First-principles data

formula, space group, method, ΔE_f [eV per atom], expt.
KNa2B3O6, P-1, r2SCAN, -2.4, -
ThOS, P4/nmm, HSE06, -3.2, -
SmSI-type hafnium nitride chloride, -, r2SCAN+D4, -2.2, -
spinel cadmium orthosilicate, -, HSE06, -1.8, -
Cs2RbBiF6, P21/c, r2SCAN, -2.8, -
tetragonal silica, I-42d, r2SCAN+D4, -3.0, "SiO2 (alpha quartz, P3121): formation enthalpy -910.94 kJ/mol"
rhombohedral ordered K0.5Li0.5NbO3, R3, r2SCAN+rVV10, -2.8, -
CaRu2P2, I4/mmm, r2SCAN, -1.0, -
orthorhombic Mn3SeS2, Imm2, r2SCAN+rVV10, -1.0, -
trigonal Cd2CaSb2, P-3m1, r2SCAN+rVV10, -0.6, -
cubic InAu2Ac, Fm-3m, r2SCAN, -0.7, -
monoclinic Nb3AsTeI5, Pm, r2SCAN+rVV10, -0.6, -